- monoclinic gallium sesquioxide, Ta-for-Ga substitution, q = +1, S = 1/2, 6-fold coordinated Ga site with a mean O–Ga distance of 2.00 Å, approximate Cs symmetry: r²SCAN on HSE06 geometries (remark: sensitive to the k-mesh) total spin-up minus spin-down population of the Ga atoms 0.08 electrons, total spin-up minus spin-down population of the O atoms 0.24 electrons, total spin-up minus spin-down population of the Ta atoms 0.67 electrons
- cubic lanthanum sesquioxide, Sn-for-La substitution, Wyckoff 8a site, 6-fold coordinated by O, mean neighbour distance 2.45 Å: r2SCAN r_min(Sn–O), charge state q = +1 2.15 Å, Sn dopant offset from the lattice site at q = +1 0.00 Å, r_min(Sn–O), charge state q = -1 2.20 Å, Sn dopant offset from the lattice site at q = -1 0.29 Å, r_min(Sn–O), charge state q = -3 2.46 Å, Sn dopant offset from the lattice site at q = -3 0.83 Å
- Al(iPr-amd)Cl₂* -> AlCl₂* + iPr-amd* on the Al-terminated (100) surface of NiAl, iPr-amd: N,N'-diisopropylacetamidinate: RPBE//rev-vdW-DF2 (remark: the barrier may be far too high, as the path may not begin at the reactant's lowest pose) forward barrier Ea,fwd, referenced to the adsorbed reactant 0.15 eV, ETS − E(gas-phase reactant) 0.04 eV
- β-carborundum, B-for-C substitution complexed with a B-for-Si substitution, 3C polytype, charge +1, spin 1/2, about Cs symmetry, nucleus: Si with 3 C at 1.85 to 1.88 Å and 1 B at 1.99 Å, 1.99 Å from the atom with the most spin, mean of 2 alike: PBEsol on HSE06 geometries (remark: probably depends on the cell's size) Voronoi atomic spin population ρ 0.040 electrons